First-principles data

| Compound | Case | Method | Remark | ΔE_B(Ga 2p) w.r.t. perfect bulk (initial-state approx., 1 atom, 2.2 Å from defect center) [eV] | ΔE_B(Ga 2p) w.r.t. perfect bulk (initial-state approx., 1 atom, 2.3 Å from defect center) [eV] | ΔE_B(Ga 2p) w.r.t. perfect bulk (initial-state approx., 1 atom, 3.0 Å from defect center) [eV] | ΔE_B(Ga 2p) w.r.t. perfect bulk (initial-state approx., 1 atom, 3.4 Å from defect center) [eV] | Gallium 2p initial-state core-level shift (CLS) in binding energy with respect to the pristine crystal, for the one atom with the lower value among 2 inequivalent types 3.7 Å from the center of the defect [eV] | Initial-state ΔE_B(Ga 2p) w.r.t. perfect crystal (one atom at r = 3.7 Å from defect center, higher-valued of 2 site types at this r) [eV] |
|---|---|---|---|---|---|---|---|---|---|
| monoclinic Ga2O3 | complex of interstitial oxygen and a germanium dopant on a gallium site, charge state -1, at the Ga site coordinated by 4 O at 1.84–1.87 Å | DFT (r2SCAN) | such values missed their lab check, which had only other elements | -0.77 | -0.28 | -0.15 | -0.18 | -0.63 | -0.22 |